DFT results

According to DFT-r2SCAN, TiSiO4 (titanium orthosilicate) [C222_1, #20] (remark: doubtful) has an electron effective mass of 3.81 m_e.
According to GLLB-SC, Hg2CdMgS4 [I-42m, #121] has an electron effective mass of 0.16 m_e.
At the AK13 level, ScInN2 [P-3m1] shows an electron effective mass of 0.52 m_e.
According to TPSS, Mg4STe3 [Pmn2_1, #31] has an electron effective mass of 0.20 m_e.
According to LAK, HfSnO3 [R3m, #160] has an electron effective mass of 0.41 m_e.
According to DFT-PBEsol, RbCN [Pmmn] has an electron effective mass of 1.17 m_e.
According to DFT (LDA), Cd2GeSiP4 [I-4] (remark: doubtful) has an electron effective mass of 0.13 m_e.
At the DFT-PBEsol level, NbTaAg6S8 [P-4m2, #115] (remark: doubtful) shows an electron effective mass of 0.52 m_e.
At the r2SCAN+D3(BJ) level, SnCd3Se4 [I-42m, #121] (remark: doubtful) shows an electron effective mass of 0.77 m_e.
At the DFT-r2SCAN level, ZnAt2 [I-42d, #122] shows an electron effective mass of 0.22 m_e.
According to DFT-r2SCAN, Li2NaSb [R3m, #160] has an electron effective mass of 0.20 m_e.
According to optPBE-vdW, CdLiRbTe2 [I-4m2, #119] has an electron effective mass of 0.16 m_e.